a-In-Zn-O (cation ratio In:Zn = 5:1), O atom (neighbours Zn at 1.97 Å (which has 4 O), In at 2.12 Å (6 O), In at 2.21 Å (6 O), In at 2.29 Å (3 O); 3.16 Å from the defect) at an O vacancy (charge 0; the missing O was bonded to 3 In; nearest metals In at 1.6 Å, In at 1.9 Å, In at 2.1 Å, In at 3.6 Å and In at 3.6 Å); DFT (r2SCAN) (remark: such values missed their lab check; a learned potential made the glass; the sign means little, as η is near 1); ¹⁷O QCC (C_Q) 2.02 MHz; electric-field-gradient (EFG) asymmetry η 0.98
amorphous Ga-Zn oxide (Ga:Zn = 2:1), O atom (of a hydroxyl; neighbours Zn at 1.89 Å (which has 4 O), Zn at 1.89 Å (4 O); H at 0.992 Å; 0.99 Å from the defect) at interstitial H (charge +1; as a hydroxyl; nearest metals Zn at 2.3 Å, Ga at 2.4 Å, Zn at 2.5 Å, Ga at 2.7 Å and Ga at 3.2 Å); HSE06 on r2SCAN geometries (remark: such values missed their lab check; a learned potential made the glass; includes a lasting rearrangement of the glass); ¹⁷O QCC (C_Q) 5.87 MHz; electric-field-gradient (EFG) asymmetry η 0.60
amorphous Ga-Zn oxide (Ga:Zn = 1:5), O atom (bonded to 4 Zn at 1.87 to 2.02 Å) (the lower in coupling of 2 such), defect-free, quenched sample 6; DFT (r2SCAN) (remark: such values missed their lab check; a learned potential made the glass; the sign means little, as η is near 1); ¹⁷O QCC (C_Q) 2.35 MHz; electric-field-gradient (EFG) asymmetry η 0.98
amorphous InGaZnO4 (cooled at 3 K/ps), O atom (neighbours Ga at 1.85 Å (which has 5 O), Zn at 2.15 Å (4 O), In at 2.23 Å (6 O), In at 2.25 Å (5 O); 2.44 Å from the defect) at an O vacancy (charge +2; the missing O was bonded to 2 In and 1 Ga; nearest metals Ga at 2.3 Å, In at 2.5 Å, Zn at 2.6 Å, In at 2.9 Å and Zn at 3.2 Å); HSE06 on r2SCAN geometries (remark: such values missed their lab check; a learned potential made the glass; includes a lasting rearrangement of the glass); ¹⁷O QCC (C_Q) 4.05 MHz; electric-field-gradient (EFG) asymmetry η 0.51
amorphous In-Ga oxide (In:Ga = 1:1), O atom (bonded to 2 In and 1 Ga at 1.86 to 2.19 Å), defect-free, quenched sample 6; HSE06 on r2SCAN geometries (remark: such values missed their lab check; a learned potential made the glass); ¹⁷O QCC (C_Q) 4.03 MHz
amorphous InGaZnO_x (In/Ga/Zn molar ratio 10/1/1), O atom (bonded to 2 In and 1 Zn; 2.71 Å from the defect) at an O vacancy holding one H (charge -1; as H on metal; the missing O was bonded to 3 In and 1 Zn; nearest metals In at 2.1 Å, In at 2.1 Å, Zn at 2.2 Å, In at 2.6 Å and Zn at 3.7 Å); DFT (r2SCAN) (remark: such values missed their lab check; a learned potential made the glass; it may ionize in a larger cell; metals trap two of the electrons, and in HSE06 such forms are almost never as stable as charge +1); ¹⁷O QCC (C_Q) 4.18 MHz; electric-field-gradient (EFG) asymmetry η 0.18
amorphous In-Ga-Zn oxide (In:Ga:Zn = 2:1:2), O atom (bonded to 1 In, 1 Ga and 2 Zn; 3.51 Å from the defect) at an O vacancy (charge +2; the missing O was bonded to 2 In and 1 Zn; nearest metals In at 2.3 Å, Zn at 2.6 Å, Zn at 2.8 Å, In at 2.9 Å and Zn at 3.2 Å); DFT (r2SCAN) (remark: such values missed their lab check; a learned potential made the glass); ¹⁷O QCC (C_Q) 1.07 MHz; electric-field-gradient (EFG) asymmetry η 0.79
a-Ga-Zn-O (cation ratio Ga:Zn = 1:1), O atom (bonded to 2 Ga and 1 Zn; 3.68 Å from the defect) at an O vacancy (charge +2; the missing O was bonded to 2 Ga and 1 Zn; nearest metals Ga at 1.9 Å, Zn at 2.0 Å, Ga at 2.7 Å, Ga at 3.3 Å and Zn at 3.4 Å); LAK on r2SCAN geometries (remark: such values missed their lab check; a learned potential made the glass; the sign means little, as η is near 1); ¹⁷O QCC (C_Q) 4.49 MHz